DFT results

Compound  System  Method  Remark  Transition level above valence band of orthorhombic HfO2 (+1/0) [eV]
near-interface H interstitial in the o-HfO$_2$(100)/a-SiO$_2$ stack  at a depth of 6.1 Å inside orthorhombic HfO$_2$ measured from interface 2, with 1 O bond(s) in the +1 charge state and 2 Hf bond(s) in the -1 charge state  r²SCAN  one site in one model; a metastable level in HSE06; the H stays a proton, with its electrons on the stack's own atoms; its depth differs with its charge; the same calculation in HSE06 missed its lab check  4.69